Computed values

| compound | theory | remark | result |
|---|---|---|---|
| amorphous Ge64Si21Ti9Bi6 oxide | r2SCAN+rVV10 | a learned potential made the glass | ρ 3.593 g/cm³; Young's modulus 44.5 GPa; average cation coordination number 4.07; average bond length 1.753 angstrom; formation energy E_f -2.10 eV atom⁻¹ |
| non-crystalline HfO2–ZrO2–TiO2 (42 mol% HfO2, 36 mol% ZrO2, 22 mol% TiO2) | r2SCAN with HSE06's shift | a learned potential made the glass | calculated band gap energy by the Tauc method 4.36 eV; refractive index (633 nm) 2.198 |
| non-crystalline Hf0.72Si0.18Lu0.1O1.65N0.2 | DFT-r2SCAN | a learned potential made the glass | static dielectric constant 16.6 |
| non-crystalline HfO2–SiO2–La2O3 (55.9 mol% HfO2, 32.4 mol% SiO2, 11.7 mol% La2O3) | r2SCAN+rVV10 | a learned potential made the glass | ρ 6.707 g/cm³; Young's modulus 110 GPa; average cation coordination number 5.79; average bond length 2.115 angstrom; formation energy E_f -3.53 eV atom⁻¹ |